[PET-MAD-S 1.6 (machine-learned potential)] trigonal La-Ag-In compound La2AgIn3 (space group P3m1): volume = 27.2 Å³/atom
[HSE06] rhombohedral SrZrO3 (strontium zirconate) (space group R-3): computed band gap = 6.33 eV
[HISS] orthorhombic Ru-Al compound RuAl2 (space group Fddd): volume = 13.5 Å³/atom
[HISS] orthorhombic Zr-Co-Al-In compound Zr3Co6Al2In (space group Immm): computed band gap = 0.00 eV